Simulation summary

At the r2SCAN level, hydrogen interstitial defect in amorphous In-Sn-Zn oxide of metal composition In:Sn:Zn = 4:1:1 (mean value over the sites) (remark: a learned potential made the glass; probably too shallow; leaves out levels buried in the valence band, so may be too shallow) shows a filled Kohn-Sham level of H relative to the conduction band minimum (charge -1) of -0.63 eV.
According to HSE06, interstitial H in amorphous In-Ti-O with an In/Ti atomic ratio of 5/1 (mean value over the sites) (remark: a learned potential made the glass; probably too shallow; leaves out levels buried in the valence band, so may be too shallow) has a filled Kohn-Sham level of H relative to the conduction band minimum (charge -1) of -2.25 eV.